{"formula": "one Hf atom on a free-standing 1H-WS2 monolayer with an S tetravacancy, two adjacent sites vacant in both the top and bottom faces", "xc": "HSE06+rVV10 on r2SCAN+rVV10 geometries", "remark": "the same calculation in r2SCAN+rVV10 missed its lab check", "binding energy at the global-minimum site with respect to the free atom, positive if bound [eV]": 6.86, "ΔETS for atom permeation, referenced to the gas-phase atom [eV]": -3.45, "ΔE_min (ref. adatom on pristine sheet) [eV]": -4.87, "transition-state energy of through-layer migration, adatom on the pristine layer as reference [eV]": -1.46}
{"formula": "the gas-phase ligand exchange Ir(acac)(CO)2 + SiH3N(CH3)2 → Ir(N(CH3)2)(CO)2 + SiH3OC(CH3)(CHC(CH3)(O))", "case": "acac: acetylacetonate", "xc": "ωB97X-D3(BJ)", "Ir-N bond length in the first product (bond formed by the reaction) [Å]": 1.91, "Mayer bond order of the new Ir-N bond in the first product": 1.10, "Hirshfeld charge of Ir in the first product [e]": 0.06}
{"formula": "gaseous ZrCl(OH)2⁻", "case": "singlet, anion of: chlorodihydroxozirconium", "xc": "ωB97M-V//ωB97X-D3(BJ)", "ΔE_elec(triplet − singlet) [eV]": 0.53}
{"formula": "clean TiN(100)", "case": "reaction HfCp(OMe)3 → C8H13HfO3* + H* (by C-H scission, with the H going to the surface's N; HfCp(OMe)3 = (cyclopentadienyl)trimethoxohafnium), 1.16 nm² cell", "xc": "r2SCAN+rVV10", "remark": "this method missed its lab check on barriers; crowded by its periodic images", "activation energy from the adsorbed state [eV]": 1.16, "transition-state energy referenced to the reactants at infinite separation [eV]": -2.25}
{"formula": "N on O's site in amorphous InGaZnO4", "case": "at an O site originally bonded to Ga at 1.86 Å, In at 2.17 Å, Zn at 2.18 Å, Zn at 2.19 Å", "xc": "HISS", "remark": "a learned potential made the glass; not checked against measurements, and a related check on crystals missed; a single hole may be bound too weakly; one site in one model", "Ec − ε(+/0) [eV]": 0.93, "Ec − ε(0/−) [eV]": 0.92, "ε(+/0) − Ev [eV]": 2.56, "ε(0/−) − Ev [eV]": 2.57}
{"formula": "the reaction SiFI3* → SiFI2* + I* on Si-terminated CoSi2(111)", "xc": "optB88-vdW//rev-vdW-DF2", "remark": "the same calculation in rev-vdW-DF2 missed its lab check", "activation energy from the adsorbed reactant [eV]": 0.64, "apparent activation energy relative to the gas-phase reactant [eV]": -0.16}
{"formula": "monoclinic ZrO2 (P21/c) alloyed with Ce at 6.25% of the metal sites", "case": "stress-free, one quasi-random Zr30Ce2O64 cell", "xc": "HSE06", "remark": "not checked against measurements", "one third of the trace of the optical dielectric tensor": 4.57}
{"formula": "a-Al2O3 with 7.2 F/nm²", "case": "reaction Al* + 3 F* + 2 SiCl4(g) → Al vacancy + AlFCl2(g) + 2 SiFCl3(g) at a top Al atom (originally bonded to 2 O and 2 F), 1.11 nm² cell", "xc": "rev-vdW-DF2//r2SCAN+rVV10", "remark": "r2SCAN+rVV10 missed its lab check on which materials etch; one patch of a glass that a learned potential made; the surface is metastable, as it has a lower form", "overall ΔE per removed atom [eV]": 2.28}
{"formula": "EtCpH adsorbed on the Co(0001) surface", "case": "EtCpH: 1-ethylcyclopentadiene", "xc": "r2SCAN+rVV10//rev-vdW-DF2", "remark": "the same calculation in rev-vdW-DF2 missed its lab check on binding energies", "harmonic Gibbs free energy of adsorption at 10 Pa and 200 °C [eV]": -0.56, "harmonic Gibbs free energy of adsorption at 10 Pa and 300 °C [eV]": -0.26, "harmonic Gibbs free energy of adsorption at 10 Pa and 400 °C [eV]": 0.02}
{"formula": "surface dissociation step AlF2I* + * → AlF2* + I* on Al/Ir-terminated IrAl(110)", "xc": "rev-vdW-DF2", "remark": "this method missed its lab check; a pose with a barely broken bond is lower; DFT didn't follow the whole path", "activation energy from the adsorbed reactant [eV]": 0.03}
{"formula": "0.25 ML O(hcp)/Ru(0001)-(2×2)", "case": "C atom (bonded to 3 H and C; 2.1 Å above the adsorbate-free surface's top heavy atom) of intact adsorbed acetylacetone (enol), coverage 0.99 per nm²", "xc": "PBEsol ΔSCF on r2SCAN+rVV10 geometries", "remark": "not checked against measurements", "core-level C 1s binding-energy shift (relative to C bonded to 3 H and C in gaseous Hacac, 1.50 Å from its heavy neighbour, after adding the adsorbate-free surface's work function) [eV]": -1.01}
{"formula": "clean C54-TiSi2(001) surface", "case": "reaction MoO2Cl2 → MoOCl2* + O* at a full inhibitor layer of 3-hexyne (bound by hexyne → C6H9* + H*; 2.6 per nm²), 1.57 nm² cell", "xc": "optB88-vdW//r2SCAN+rVV10", "remark": "not checked against measurements; the slab has a lower form", "ΔE, separated reactants → adsorbed products [eV]": -2.09}